[HSE06] wurtzite AlN in P63mc, Ca on Al's site next to Zr on Al's site, charge -1, spin 1/2, about Cs symmetry, nucleus: Al with 4 N at 1.89 to 1.90 Å, 5.29 Å from the atom with the most spin: aluminum-27 nuclear quadrupole coupling eQV_zz/h = 2.06 MHz, asymmetry parameter η = 0.42, local spin population from Voronoi analysis = 0.002 electrons, l = 0 projected spin population in the atom's PAW sphere = 0.001 electrons, atomic p spin population ρ_p (PAW sphere) = 0.001 electrons
[DD-PBE0 on HSE06 geometries] alpha-Al2O3 in R-3c, Co on Al's site, charge +1, spin 1/2, about C3 symmetry, nucleus: Al with 6 O at 1.84 to 2.04 Å, 3.57 Å from the atom with the most spin, mean of 3 alike: aluminum-27 nuclear quadrupole coupling eQV_zz/h = 3.50 MHz, local spin population from Voronoi analysis = 0.001 electrons